Calculated properties

* oxygen vacancy near the a-ZrO2/a-Al2O3 interface, 0.1 Å into the amorphous Al2O3 from interface 1, total charge 0, reaction: the O vacancy + H2 → 2 H on its cations: HISS (remark: one path at one site in one model; the start was held apart, and is no minimum; the H2 is bound to the site; not checked against measurements) EIS relative to neutral site + H2(g) 0.74 eV
* an O vacancy near the interface of Al2O3 on cation-terminated In0.5Ga0.5As(001), 0.1 Å into the In0.5Ga0.5As from interface 1, the upper cation-terminated (001) face of In0.5Ga0.5As against Al2O3, total charge 0, reaction: the O vacancy + H2 → 2 H on its cations: DFT-HSE06 (remark: one path at one site in one model; an end point may not be fully relaxed; not checked against measurements) EIS relative to neutral site + H2(g) 0.09 eV, saddle-point energy relative to the neutral site and H2 at infinite separation 2.11 eV, formation energy of the final state from the neutral site and gas-phase H2 1.28 eV
* regular Al-O bond near the interface of Al2O3 on GaN(0001), 1.6 Å into the amorphous Al2O3 from interface 1, the Ga face, (0001), of GaN against Al2O3, total charge 0, reaction: among the atoms of Al-O + H2, a step that breaks Ga-O, O-Al and H-H and forms Ga-H and O-H: r2SCAN+rVV10 (remark: one path at one site in one model; not checked against measurements) EIS relative to neutral site + H2(g) 0.74 eV, formation energy of the final state from the neutral site and gas-phase H2 1.25 eV
* host Si-O bond close to the interface of an amorphous ZrO2 film on amorphous SiO2, 1.4 Å into the amorphous SiO2 from interface 1, total charge 0, reaction: Si-O + H2 → Si-H + H-O: DFT-r2SCAN (remark: one path at one site in one model; not checked against measurements) EIS relative to neutral site + H2(g) -0.01 eV, saddle-point energy relative to the neutral site and H2 at infinite separation 3.97 eV
* oxygen vacancy near the a-Al2O3/a-In3GaZn2O8 interface, 2.4 Å into the amorphous In3GaZn2O8 from interface 2, total charge 0, reaction: the O vacancy + H2 → 2 H on its cations: DFT-r2SCAN (remark: one path at one site in one model; not checked against measurements) EIS relative to neutral site + H2(g) 0.58 eV, saddle-point energy relative to the neutral site and H2 at infinite separation 1.95 eV, formation energy of the final state from the neutral site and gas-phase H2 1.04 eV
* regular Al-O bond near the interface of Al2O3 on Al0.25Ga0.75N(0001), 1.6 Å into the amorphous Al2O3 from interface 1, the Ga face, (0001), of Al0.25Ga0.75N against Al2O3, total charge 0, reaction: Al-O + H2 → Al-H + H-O: r2SCAN+rVV10 (remark: one path at one site in one model; not checked against measurements) EIS relative to neutral site + H2(g) 1.64 eV, saddle-point energy relative to the neutral site and H2 at infinite separation 2.03 eV
* regular Si-N bond near the interface of nitrided SiO2 on the polar faces of 4H-SiC, 0.3 Å into the amorphous SiO2 from interface 1, the Si face, (0001), of 4H-SiC against nitrided SiO2, total charge 0, reaction: Si-N + H2 → Si-H + H-N: r2SCAN+rVV10 (remark: one path at one site in one model; not checked against measurements) EIS relative to neutral site + H2(g) 0.48 eV, formation energy of the final state from the neutral site and gas-phase H2 1.24 eV
* oxygen vacancy near the a-HfO2/a-In2O3 interface, 6.5 Å into the amorphous In2O3 from interface 2, total charge 0, reaction: the O vacancy + H2 → 2 H on its cations: DFT-HSE06 (remark: one path at one site in one model; not checked against measurements) EIS relative to neutral site + H2(g) 1.07 eV, saddle-point energy relative to the neutral site and H2 at infinite separation 1.58 eV, formation energy of the final state from the neutral site and gas-phase H2 0.70 eV
* regular Al-O bond near the interface of orthorhombic Hf0.5Zr0.5O2(100) on amorphous Al2O3, 1.1 Å into the amorphous Al2O3 from interface 1, total charge 0, reaction: Al-O + H2 → Al-H + H-O: HISS (remark: one path at one site in one model; not checked against measurements) EIS relative to neutral site + H2(g) 1.94 eV, saddle-point energy relative to the neutral site and H2 at infinite separation 2.64 eV, formation energy of the final state from the neutral site and gas-phase H2 2.08 eV
* non-defect Si–Si bond near the interface of Si(001) covered by Si4O5N2, 1.0 Å into the Si from interface 1, total charge 0, reaction: Si-Si + H2 → Si-H + H-Si: DFT-HSE06 (remark: one path at one site in one model; not checked against measurements) EIS relative to neutral site + H2(g) 0.01 eV, saddle-point energy relative to the neutral site and H2 at infinite separation 2.22 eV, formation energy of the final state from the neutral site and gas-phase H2 0.48 eV
* host Al-O bond close to the interface of an amorphous Al2O3 film on amorphous InGaZnO4, 0.1 Å into the amorphous InGaZnO4 from interface 1, total charge 0, reaction: Al-O + H2 → Al-H + H-O: r2SCAN+rVV10 (remark: one path at one site in one model; the bonds that change differ from those named; not checked against measurements) EIS relative to neutral site + H2(g) 0.36 eV, formation energy of the final state from the neutral site and gas-phase H2 2.03 eV
* host Al-O bond close to the interface of an amorphous Al2O3 film on amorphous InGaZn4O7, 0.9 Å into the amorphous Al2O3 from interface 1, total charge 0, reaction: Al-O + H2 → Al-H + H-O: r2SCAN+rVV10 (remark: one path at one site in one model; the reactants have a lower arrangement; not checked against measurements) EIS relative to neutral site + H2(g) 0.94 eV
* an O vacancy near the interface of amorphous HfO2 on amorphous Al2O3, 1.9 Å into the amorphous Al2O3 from interface 1, total charge 0, reaction: the O vacancy + H2 → 2 H on its cations: RPBE (remark: one path at one site in one model; not checked against measurements) EIS relative to neutral site + H2(g) 0.32 eV, saddle-point energy relative to the neutral site and H2 at infinite separation 1.14 eV, formation energy of the final state from the neutral site and gas-phase H2 -0.72 eV
* regular Si-O bond near the interface of HfO2/SiO2 on Si0.75Ge0.25(001) strained to Si, 0.5 Å into the amorphous SiO2 from interface 1, the upper (001) face of Si0.75Ge0.25 against SiO2, total charge 0, reaction: Si-O + H2 → Si-H + H-O: RPBE (remark: one path at one site in one model; may include a change elsewhere in the stack; the reactants have a lower arrangement; not checked against measurements) EIS relative to neutral site + H2(g) 0.34 eV
* V_O near the interface of m-HfO2 (001) over amorphous SiO2, 2.2 Å into the amorphous SiO2 from interface 1, total charge 0, reaction: Si-Si + H2 → Si-H + H-Si: HISS (remark: one path at one site in one model; an end point may not be fully relaxed; may include a change elsewhere in the stack; not checked against measurements) EIS relative to neutral site + H2(g) 0.02 eV
* host In-O bond close to the interface of an amorphous SiO2 film on amorphous InGaZnO4, 1.8 Å into the amorphous InGaZnO4 from interface 1, total charge 0, reaction: In-O + H2 → In-H + H-O: HISS (remark: one path at one site in one model; not checked against measurements) EIS relative to neutral site + H2(g) 0.79 eV, saddle-point energy relative to the neutral site and H2 at infinite separation 1.17 eV, formation energy of the final state from the neutral site and gas-phase H2 1.00 eV
* V_O near the a-Al2O3/bixbyite-In2O3(001) interface, 0.0 Å into the bixbyite In2O3 from interface 1, total charge 0, reaction: the O vacancy + H2 → 2 H on its cations: DFT-r2SCAN (remark: one path at one site in one model; not checked against measurements) EIS relative to neutral site + H2(g) 0.27 eV, saddle-point energy relative to the neutral site and H2 at infinite separation 1.09 eV, formation energy of the final state from the neutral site and gas-phase H2 0.14 eV
* oxygen vacancy (V_O) in the vicinity of the GeO2/Ge(001) interface, 0.6 Å into the amorphous GeO2 from interface 1, total charge 0, reaction: Ge-Ge + H2 → Ge-H + H-Ge: HISS (remark: one path at one site in one model; the bonds that change differ from those named; may include a change elsewhere in the stack; not checked against measurements) EIS relative to neutral site + H2(g) 0.24 eV, saddle-point energy relative to the neutral site and H2 at infinite separation 1.54 eV, formation energy of the final state from the neutral site and gas-phase H2 -0.69 eV
* a regular Hf-O bond near the interface of amorphous HfO2 on amorphous InGa3Zn2O8, 1.6 Å into the amorphous HfO2 from interface 2, total charge 0, reaction: Hf-O + H2 → Hf-H + H-O: HISS (remark: one path at one site in one model; not checked against measurements) EIS relative to neutral site + H2(g) 0.67 eV, saddle-point energy relative to the neutral site and H2 at infinite separation 1.60 eV, formation energy of the final state from the neutral site and gas-phase H2 1.20 eV
* an S vacancy near the interface of amorphous HfO2 on monolayer MoS2, 1.5 Å into the monolayer MoS2 from interface 1, total charge 0, reaction: the S vacancy + H2 → 2 H on its cations: r2SCAN+rVV10 (remark: one path at one site in one model; not checked against measurements) EIS relative to neutral site + H2(g) 0.14 eV, formation energy of the final state from the neutral site and gas-phase H2 -0.29 eV
* near-interface V_O, SiO2 on Si-strained Si0.75Ge0.25(001), 5.7 Å into the amorphous SiO2 from interface 1, total charge 0, reaction: Si-Si + H2 → Si-H + H-Si: RPBE (remark: one path at one site in one model; not checked against measurements) EIS relative to neutral site + H2(g) 0.95 eV, saddle-point energy relative to the neutral site and H2 at infinite separation 2.70 eV, formation energy of the final state from the neutral site and gas-phase H2 -0.19 eV
* oxygen vacancy near the a-HfO2/a-In3GaZn2O8 interface, 2.9 Å into the amorphous In3GaZn2O8 from interface 1, total charge 0, reaction: the O vacancy + H2 → 2 H on its cations: DFT-HSE06 (remark: one path at one site in one model; the reactants have a lower arrangement; not checked against measurements) EIS relative to neutral site + H2(g) 1.03 eV
* oxygen vacancy near the a-Al2O3/a-SiO2 interface, 0.9 Å into the amorphous SiO2 from interface 1, total charge 0, reaction: Si-Si + H2 → Si-H + H-Si: RPBE (remark: one path at one site in one model; not checked against measurements) EIS relative to neutral site + H2(g) 0.20 eV, saddle-point energy relative to the neutral site and H2 at infinite separation 2.85 eV, formation energy of the final state from the neutral site and gas-phase H2 1.19 eV
* regular Si-O bond near the interface of SiO2 on the polar faces of Al0.25Ga0.75N, 1.6 Å into the amorphous SiO2 from interface 1, the metal face, (0001), of Al0.25Ga0.75N against SiO2, total charge 0, reaction: Si-O + H2 → Si-H + H-O: DFT-HSE06 (remark: one path at one site in one model; may include a change elsewhere in the stack; not checked against measurements) EIS relative to neutral site + H2(g) 0.05 eV, saddle-point energy relative to the neutral site and H2 at infinite separation 1.24 eV, formation energy of the final state from the neutral site and gas-phase H2 -0.35 eV